{"compound": "IrAl", "space_group": "#221", "system": "Cl bound to the Ir vacancy, Cl next to 8 Al and 1 Ir, including the vacancy's formation, Cl taken from Cl2 gas, removed Ir referred to the pure element", "method": "r2SCAN", "remark": "not checked against measurements; the real crystal is probably full of vacancies, unlike this ideal one", "solution energy E_sol excluding zero-point energy [eV]": 4.57, "ZPE-corrected solution energy [eV]": 4.59}
{"compound": "amorphous In-Ga-Zn oxide (In:Ga:Zn = 2:1:3)", "system": "Zn atom (bonded to 4 O and 1 H; to 4 O without the defect; 1.65 Å from the defect) at interstitial H (charge -1; as H on metal; nearest metals Zn at 1.6 Å, Zn at 1.7 Å, In at 2.9 Å, In at 3.1 Å and Zn at 3.3 Å)", "method": "r2SCAN", "remark": "such values missed their lab check; a learned potential made the glass; usually not the lowest form at this charge", "⁶⁷Zn C_Q [MHz]": 14.8, "electric field gradient asymmetry parameter": 0.35}
{"compound": "CHOH(ads) on Al3Sc(111) with Al/Sc termination", "method": "optB88-vdW//rev-vdW-DF2", "remark": "the same calculation in rev-vdW-DF2 missed its lab check", "formation energy (gas-phase references: CH4, H2O, H2) [eV]": 1.10}
{"compound": "gaseous SiHFCl", "system": "name: chlorofluorosilyl radical", "method": "PBE0-D3(BJ)//ωB97X-D3(BJ)", "AIE [eV]": 8.15}